Simulation summary

According to DFT-LDA, orthorhombic TiO$_{2}$ (titanium oxide) in Pnma, no. 62 (remark: doubtful: it includes the strain energy of another functional's geometry) has an energy difference ΔE with respect to the Pbca phase of 99.52 meV atom⁻¹.